Simulation summary

compound  case  theory  mean density of states in a window of roughly ±0.2 eV centred on EF [states/eV per atom]
La-Au-Zn-Al compound LaAu2ZnAl  thin film exposing the (100) face, about 8 Å thick, with Si for the outermost Al  PBEsol  0.561